First-principles data

Task: estimate the at 0 K, r2SCAN+rVV10 result for LiVMoO6 (space group R3).
Answer: largest clamped Pockels coefficient r 26.65 pm/V, clamped n³r in the best direction 333.2 pm/V and largest clamped n³r over the permittivity along the field 19.81 pm/V

Q: What does r2SCAN give for Th2RhIrSi2 (space group P-6m2)?
A: The net moment is 0.0 μB per atom.

Task: estimate the r2SCAN result for Cs4LuSc3O8 (space group P212121).
Answer: volume 21 Å³ per atom

Task: estimate the a calculation of effective masses (r2SCAN on HSE06's structure, without spin-orbit coupling) result for Li2SrTa2O7 (space group I4/mmm) (remark: or more).
Answer: electron mass in the heaviest direction 50 mₑ

Task: estimate the r2SCAN with independent particles and r2SCAN's gap, where absorption reaches 1 per μm result for hexagonal KGeSiH (space group P6_3mc, no. 186) (remark: by direct transitions alone, 0.19 eV above the indirect gap).
Answer: photon energy at which absorption reaches 1 per μm 2.00 eV

Task: estimate the PET-MAD, anharmonic (SCPH), on a structure that the potential relaxed and DFT didn't result for AlWO4 (space group C2/m) (temperature: 300).
Answer: lowest static frequency in the superlattice at 300 K by SCPH in a learned potential 66 cm⁻¹, static frequency of the softest mode that doubles the cell at 300 K by SCPH in a learned potential 84 cm⁻¹, anharmonicity σ at 300 K by SCPH in a learned potential 0.19, vibrational free energy at 300 K by SCPH in a learned potential 64.8 meV per atom and temperature from which it is stable by SCPH in a learned potential 0.0 K

Q: What does r2SCAN, for the best-conducting or the mean polarisation give for rhombohedral TlTiS2 (space group R-3m, no. 166) (wavelength: 633, thickness: 10)?
A: The energy of the lowest plasmon for the best-conducting or the mean polarisation is 8.12 eV.

Q: What does r2SCAN, for the best-conducting or the mean polarisation give for tetragonal Sc3Ti2N5 (space group I4/mmm, no. 139)?
A: The energy of the lowest plasmon for the best-conducting or the mean polarisation is 1.74 eV.

Task: estimate the r2SCAN result for ZnBe2I4Br2 (space group Ibam).
Answer: electron mass in the lightest direction 1.36 mₑ, electron mass in the heaviest direction 1.76 mₑ, density-of-states mass of the electrons 1.42 mₑ, electrons' distance to the next band at their edge 0.55 eV, electrons' least distance to the next band, among the states near their edge 0.35 eV and distance from the electrons' edge to the other spin's 0.00 eV

Task: estimate the r2SCAN result for tetragonal TiTcH (space group P4/mmm, no. 123).
Answer: density 7.57 g/cm³ and states at Fermi level 0.264 per eV per atom

Q: What does r2SCAN give for orthorhombic RaHgTeS (space group Cmc2_1, no. 36) (gap: own, wavelength: 589, thickness: 500)?
A: The calculated height of the onset of absorption above the band gap is 0.03 eV, the calculated Kane energy of the transition across the least direct gap is 3.29 eV, the spread of the onset of absorption between polarisations is 0.51 eV, the absorption coefficient at 589 nm is 10.88 per μm, the limiting solar efficiency of a film 500 nm thick is 31.9 % and the refractive index at 589 nm is 3.05.

Task: estimate the r2SCAN+rVV10 with independent particles and HSE06's gap, at 589 nm result for KAuS2 (space group P4/mbm).
Answer: birefringence at 589 nm, if that lies below the direct gap 0.925 and refractive index at 589 nm, if that lies below the direct gap 2.87

Task: estimate the PBEsol result for ReBe2 (space group Fd-3m).
Answer: resistivity at 300 K 12 μΩ cm

Q: What does HSE06 give for rhombohedral Li3FeF6 (space group R-3, no. 148)?
A: The calculated band gap is 5.4 eV.

Q: What does r2SCAN+rVV10 give for tetragonal Gd2SnO2I4 (space group I4/mmm, no. 139)?
A: The volume is 28 Å³ per atom.

Q: What does r2SCAN give for monoclinic Mg2Ti3O8 (space group C2/m, no. 12)?
A: The density is 3.72 g/cm³ and the cohesive energy is 6.29 eV/atom.

Task: estimate the r2SCAN result for tetragonal SrBe3P3 (space group P4_2mc, no. 105).
Answer: volume 16 Å³ per atom

Task: estimate the PBEsol result for Co2Rh2CuB2 (space group Cmmm).
Answer: resistivity at 300 K of a square wire 8 nm wide 25.6 μΩ cm

Q: What does r2SCAN give for orthorhombic NbSiB (space group Cmcm, no. 63)?
A: The phonon-limited resistivity at 300 K along the best direction in r2SCAN is 7.05 μΩ cm, the ratio of the highest to the lowest resistivity by direction in r2SCAN is 2.01, the phonon-limited resistivity at 77 K by Ziman's formula is 0.56 μΩ cm, the rise of the phonon-limited resistivity with temperature at 300 K in r2SCAN is 0.466 % per K, the Drude lifetime of the electrons at 300 K in r2SCAN is 35.1 fs and the plasma energy in r2SCAN is 3.82 eV.

Q: What does r2SCAN give for tetragonal Zr2MoAu (space group P4/mmm, no. 123)?
A: The density is 10.28 g/cm³, the energy above competing phases is 0 meV/atom and the states at Fermi level is 0.78 per eV per atom.

Task: estimate the r2SCAN result for Li5AsO5 (space group C2/m).
Answer: net moment 0.0 μB per atom

Q: What does r2SCAN give for cubic YNiH3 (space group Pm-3m, no. 221)?
A: The resistivity at 300 K is 61 μΩ cm.

Q: What does r2SCAN give for hexagonal CsNi2In9 (space group P6/mmm, no. 191)?
A: The plasma energy in r2SCAN is 3.68 eV, the resistivity at 300 K of a square wire 8 nm wide in r2SCAN is 28.0 μΩ cm, the phonon-limited resistivity at 77 K by Ziman's formula in r2SCAN is 5.20 μΩ cm, the rise of the phonon-limited resistivity with temperature at 300 K in r2SCAN is 0.34 % per K, the Drude lifetime of the electrons at 300 K in r2SCAN is 14.6 fs and the ratio of the highest to the lowest resistivity by direction in r2SCAN is 2.16.

Experiment gives ZrCl4 (P2/c) a density of 2.803 g/cm³ (monoclinic, 288 K).
Q: What does r2SCAN+D4 give for monoclinic ZrCl4 (space group P2/c, no. 13)?
A: The density is 2.74 g/cm³ and the energy above competing phases is -448 meV/atom.

Q: What does PBE, from the optical spectrum give for tetragonal SrPt2Ge2 (space group I4/mmm, no. 139) (wavelength: 633, thickness: 10)?
A: The plasma energy of the free electrons is 5.36 eV.

As measured, CrO2 (P42/mnm) has a saturation magnetisation of 0.647 T (298 K).
Task: estimate the r2SCAN+U result for rutile-type CrO2.
Answer: largest atomic moment 1.91 μB, magnetisation 0.82 T, size of the spin polarisation at Fermi level 100 % and lead of parallel spins over the best other order 167 meV per magnetic atom

Q: What does r2SCAN+rVV10 give for orthorhombic ZrGeTe3Se (space group Cmc2_1, no. 36)?
A: The volume is 29 Å³ per atom.

Q: What does r2SCAN give for BaZn2Si2 (space group I4/mmm)?
A: The resistivity at 300 K is 23 μΩ cm.

Q: What does r2SCAN give for cubic LiGa (space group Pm-3m, no. 221)?
A: The net moment is 0.0 μB per atom.

Q: What does r2SCAN+rVV10, from the Fermi surface give for tetragonal NdCo2Ru2B4 (space group P-4, no. 81)?
A: The mean plasma frequency is 1.80 eV.

Q: What does PBEsol give for tetragonal Sr2In (space group I4/mmm, no. 139)?
A: The energy of formation is -0.3 eV per atom.

Task: estimate the r2SCAN+rVV10 result for orthorhombic Cs2Cu3InS4 (space group C222, no. 21).
Answer: net moment 0.0 μB per atom